First-principles data

Cu₂LaSi₂Y(112̄0) slab (P3̄m1), 4.1 Å slab | HSE12s+SOC (remark: doubtful: the cells may differ in a second way, such as a distortion that only some of them made, so their differences needn't come from the stated change) | electron work function: 2.88 eV
Ca₄S₃(101̄1) slab (R3̄m), 6.8 Å slab | DFT (LDA) | electron work function: 3.60 eV
VMoO₅ (vanadyl molybdate) (Cm), (0 1 0) slab, 5.6 Å slab | DFT-PBEsol | electron work function: 5.38 eV
AlCuNiZn(1 1 0) slab (P4mm), 4.1 Å slab | r2SCAN+rVV10 | electron work function: 4.66 eV
AgAl₆Cu₂Ni(112̄0) slab (P3m1), 4.1 Å slab | r2SCAN+rVV10 | electron work function: 4.60 eV
Ir₂P₂Y(1 0 0) slab (P4/nmm), 8.2 Å slab | r2SCAN+D3(BJ)-ATM | electron work function: 4.22 eV
HfZr2Co3 (P-3m1), (10-10) surface, 7.7 Å film | DFT-HSE06 (remark: doubtful) | electron work function: 3.60 eV
Al₅CoCu₂Ni₂(1 1 0) slab (P4mm), 4.1 Å slab | DFT-HSE06 (remark: doubtful) | electron work function: 4.71 eV
CaGeSr(101̄0) slab (P6̄2m), 6.9 Å slab | r2SCAN+D3(BJ) (remark: doubtful) | electron work function: 2.48 eV
La8PdSn2 (C2/m), (001) surface, 19.3 Å film | AM05 | electron work function: 2.32 eV
GaTi₃Zn₂(1 0 0) slab (Cmmm), 4.0 Å slab | DFT-PBEsol | electron work function: 3.91 eV
NiRh₅, film with its surfaces parallel to the (110) planes, film thickness ~8 Å, {100}-oriented with respect to the parent cubic axes | DFT-PBEsol | electron work function: 5.22 eV
YPdNiIn (F-43m), (110) surface, 7.0 Å film | r2SCAN+rVV10 | electron work function: 3.76 eV
Rh₃Ru(1 0 0) slab (I4/mmm), 5.7 Å slab | DFT-PBEsol | electron work function: 5.01 eV
SeSnTe(1 0 0) slab (C2/m), 11.6 Å slab | DFT-PBEsol | electron work function: 5.15 eV
IrLa₂Pd(0 1 0) slab (P2₁/m), 8.7 Å slab | DFT-r2SCAN | electron work function: 2.97 eV
N₂ScZr(1 1 0) slab (P4/mmm), 9.0 Å slab | r2SCAN+SOC (remark: doubtful) | electron work function: 1.99 eV
Al₂Fe₅(101̄1) slab (R3̄m), 10.2 Å slab | HSEsol (remark: doubtful) | electron work function: 4.00 eV
TaV3Ga2C2 (P3m1), (11-20) surface, 7.4 Å film | DFT-r2SCAN | electron work function: 3.77 eV
SrLa5Ag6, (010) film, about 8 Å thick ({110} on the underlying cubic axes) | vdW-DF-cx | electron work function: 2.47 eV
Pt₃RuY₄(1 1 0) slab (P4/mmm), 12.1 Å slab | DFT-r2SCAN | electron work function: 3.40 eV
LaAgCu (C2/m), (001) surface, 11.5 Å film | r2SCAN+SOC | electron work function: 3.68 eV
CaRuCuSi2, (100) film, about 8 Å thick | DFT-r2SCAN | electron work function: 3.96 eV
Al₂Au₂Y(1 0 0) slab (I4/mmm), 10.2 Å slab | TM | electron work function: 4.33 eV
Ag₄Cu(1 1 0) slab (P4/mmm), 8.1 Å slab | DFT-HSE06 | electron work function: 4.10 eV
Ca₅GeZn₄(1 1 0) slab (P4/mmm), 7.6 Å slab | DFT-PBEsol | electron work function: 3.16 eV
IrPd₅(112̄0) slab (P6̄m2), 6.8 Å slab | DFT-HSE06 | electron work function: 4.86 eV
Ag₄CuIn(1 1 0) slab (P4/mmm), 8.4 Å slab | DFT (LDA) | electron work function: 4.65 eV
Te₂Ti₆Zn(101̄0) slab (P6̄2m), 6.1 Å slab | DFT-HSE06 (remark: doubtful) | electron work function: 3.48 eV
NbTa₂W₅(1 0 0) slab (I4/mmm), 11.3 Å slab | DFT-HSE06 | electron work function: 4.88 eV
Cr2SbTe6 (P-31m), (11-20) surface, 7.0 Å film | DFT-PBEsol (remark: not the ground state) | electron work function: 5.08 eV
GaTe₅Y₆(0 1 0) slab (C2/m), 6.4 Å slab | DFT-r2SCAN | electron work function: 2.96 eV